## amorphous InGaZnO4 with a low mass density of 4.75 g cm⁻³, In atom (bonded to 5 O; 3.12 Å from the defect) at interstitial H (charge +1; as a hydroxyl; nearest metals Zn at 2.3 Å, Zn at 2.4 Å, In at 2.6 Å, Zn at 2.7 Å and Ga at 2.9 Å)
r2SCAN meta-GGA results
remark: such values missed their lab check, which had only other elements; a learned potential made the glass
quadrupole coupling C_Q of ¹¹⁵In: 337 MHz
field-gradient asymmetry η: 0.27